Calculations on Cu₄Pt₂Sr₃ [C2/m, No. 12] with DFT (r2SCAN) yield a N(EF) including spin-orbit coupling of 0.33 per eV per atom.
Calculations on HfTe₂ [P6₃mc, No. 186] with r2SCAN+rVV10 yield a Bader partial charge averaged over Hf sites of 1.82 e and a Bader partial charge averaged over Te sites of -0.91 e.
With GW (G0W0 from r2SCAN), we obtain for Mg2GeO4 [Pnma] a calculated minimum vertical gap between the valence and conduction bands of 6.85 eV, a QP weight at the VBM of 0.79, a quasi-particle pole strength at the conduction band bottom of 0.85, a calculated energy gap including spin-orbit interaction of 6.85 eV and a calculated smallest direct gap including spin–orbit coupling (SOC) of 6.85 eV. As measured, Mg2GeO4 (spinel, Fd-3m) has an optical gap of 5.1 eV (film, spectroscopic ellipsometry).
Calculations on VNi4Zn3 [P4/mmm] with DFT (r2SCAN) yield a real part of the dielectric function at 633 nm of -7.1 and an Im(ε) at 633 nm of 20.
With DFT (r2SCAN), we obtain for Cs₂Sb₄O₁₁ [C2/m, No. 12] a ⟨V_Bader⟩(Cs) of 34.9 Å3, a ⟨V_Bader⟩(Sb) of 9.2 Å3 and a ⟨V_Bader⟩(O) of 15.1 Å3.
Calculations on IrAc₂LiO₆ [P2₁/c, No. 14] with DFT (r2SCAN) yield an Ir magnetic moment of 0.83 μB.
With DFT (r2SCAN), we obtain for Hf₄C₂BiS [P6̄m2, No. 187] a density of states at the Fermi level of 0.28 per eV per atom.
Calculations on Ga₂Au₂Sc₅ [Cmce, No. 64] with DFT (r2SCAN) yield an Im ε_inter at ħω = 0.5 eV of 63, an Im ε_inter at ħω = 0.75 eV of 63, an Im ε_inter at ħω = 1 eV of 48, an Im ε_inter at ħω = 1.25 eV of 32, an Im ε_inter at ħω = 1.5 eV of 20 and an Im ε_inter at ħω = 2 eV of 12.